First-principles data

DFT (r2SCAN) gives Fe2Ir5Rh5 (P-1, #2) a states at the Fermi level of 0.95 per eV per atom.
DFT (r2SCAN) predicts that ζ-FeZn13 has an energy of formation of -0.01 eV per atom.
DFT (r2SCAN) gives Hf4Rh5Sc (P4/mmm, #123) a width of hyperbolic range of 0.00 eV and a mean interband ε2 from 800 to 2500 nm of 16.
hybrid DFT (HSE06) predicts that Mo10O30Tl3 (C2/m, #12) has a sizes of the largest moments within atomic spheres (Mo) of 0.17 μB.
DFT (r2SCAN) gives La2Pt6Sn (C2/m) a mean Bader basin volume (La) of 19.9 Å³, a mean Bader basin volume (Pt) of 20.8 Å³ and a mean Bader basin volume (Sn) of 16.4 Å³.
r2SCAN+U gives Ba5Mn4Nd8O21 (I4/m, #87) a shear modulus of 53.1 GPa, a Young's modulus of 138 GPa, a Poisson ratio of 0.30, a density of 6.61 g/cm³, a hydrostatic bulk modulus of 114 GPa and a universal anisotropy index of 0.26.
DFT (r2SCAN) gives MgAgAs-type AuHoSn an electrons per atom (filled shells, Sn 5p) of 3.1 and a band centre from the valence band top (filled shells, Sn 5p) of -2.71 eV.
DFT (r2SCAN) predicts that AuGaLi2 (F-43m, #216) has a mean interband ε2 from 800 to 2500 nm of 20.
r2SCAN+SOC predicts that Cs3H7Pd (P4/mbm, #127) has a r2SCAN gap with the coupling of 2.30 eV.
DFT (r2SCAN) predicts that PrTl (Pm-3m, #221) has a reflectance (450 nm) of 60 %, a reflectance (550 nm) of 62 %, a reflectance (633 nm) of 61 % and a reflectance (650 nm) of 61 %.
DFT (r2SCAN) predicts that BaAu10Bi (Pmmm) (remark: metallic, and in good metals electrons carry most of the heat) has a bulk over shear modulus of 4.01, a longitudinal sound speed of 3.08 km/s, a transverse sound speed of 1.33 km/s, a mean sound speed of 1.50 km/s, a Debye temperature of 161 K and a minimum lattice thermal conductivity of 0.41 W/(m K).
DFT (r2SCAN) predicts that CuInNiSr (R3m, #160) has a colour CIELAB (L*) of 75, a colour CIELAB (a*) of 7, a colour CIELAB (b*) of 0.00 and a colour CIELAB (C*) of 7.
r2SCAN+U+rVV10 predicts that Ca5Cl16Mn3 (Cm, #8) has an other spins edge below the valence band top of 0.09 eV and an other spins edge above the conduction band bottom of 0.17 eV.
r2SCAN+rVV10 gives K8P4Ti (Fd-3m, #227) an electrons per atom (filled shells, K 3p) of 6.0, a band centre from the valence band top (filled shells, K 3p) of -14.67 eV, an electrons per atom (filled shells, Ti 3d) of 2.7, a band centre from the valence band top (filled shells, Ti 3d) of -1.20 eV, an electrons per atom (filled shells, P 3p) of 4.6 and a band centre from the valence band top (filled shells, P 3p) of -0.94 eV.
DFT (r2SCAN) predicts that GaSe8Ti4 (F-43m, #216) has a mean Bader basin volume (Ga) of 15.1 Å³, a mean Bader basin volume (Ti) of 10.2 Å³ and a mean Bader basin volume (Se) of 29.1 Å³.
DFT (r2SCAN) predicts that VFeRh4Zn2 (P4/mmm) has a volume of 13.3 Å³ per atom.